Computed values

formula & space group & functional & result \\
\hline
monoclinic Tl2Mn3S6 & C2/m & r2SCAN & density of states at the Fermi level 0.38 per eV per atom \\
cubic ordered V3Sn0.5Si0.5 & Pm-3 & r2SCAN & calculated E_gap with SO coupling 0.00 eV \\
tetragonal Pd12In3Sb & P4/mmm & r2SCAN & imaginary part of the interband dielectric function at 0.5 eV 49; imaginary part of the interband dielectric function at 0.75 eV 38; imaginary part of the interband dielectric function at 1 eV 33; imaginary part of the interband dielectric function at 1.25 eV 40; imaginary part of the interband dielectric function at 1.5 eV 44; imaginary part of the interband dielectric function at 2 eV 26 \\
monoclinic CsSrCdBr5 & C2/c & r²SCAN + spin-orbit coupling & valence-band spin splitting 0.00 meV; linear-in-k valence-band spin-splitting parameter 0.00 eV Å; conduction-band spin splitting 0.00 meV; k-linear conduction-band spin-splitting coefficient 0.00 eV Å \\
tetragonal HfZr2AgN & P4/mmm & r2SCAN & intraband plasma frequency 4.01 eV; rms band velocity at the Fermi level 4.84 ×10⁵ m/s; ρλ 15.0 ×10⁻¹⁶ Ω m²; minimum plasma frequency 3.83 eV; maximum plasma frequency 4.09 eV; figure of merit ρλ along the optimal transport axis 14.6 ×10⁻¹⁶ Ω m² \\
rhombohedral LaRh4O8 & R-3m & r2SCAN & σ_abs/V for a small spherical nanoparticle in water at λ = 400–700 nm 4.7 μm²/μm³; σ_abs/V for a small spherical nanoparticle in water at λ = 700–1350 nm 1.7 μm²/μm³ \\
orthorhombic KTl2CdBr5 & Cmc21 & r²SCAN+rVV10 & mean atoms-in-molecules (AIM) basin volume for K 21.6 Å³; mean atoms-in-molecules (AIM) basin volume for Tl 32.8 Å³; mean atoms-in-molecules (AIM) basin volume for Cd 17.5 Å³; mean atoms-in-molecules (AIM) basin volume for Br 38.1 Å³ \\
ZrSnTe4 & Cmc21 & r²SCAN+rVV10 & K/μ 1.52; P-wave velocity VP 2.78 km s⁻¹; transverse sound velocity 1.65 km s⁻¹; average acoustic velocity 1.82 km s⁻¹; characteristic Debye temperature Θ 171 K; minimum lattice thermal conductivity 0.34 W/(m K) \\